[DFT (PBEsol)] (0 1 0) Hg2ZnSeTe2 surface (#8), thickness t = 8.8 Å: CBM depth below vacuum = 4.3 eV
[EV93] (11-20) Pb4CdS3Se2 surface (#160), thickness t = 4.2 Å: CBM depth below vacuum = 2.6 eV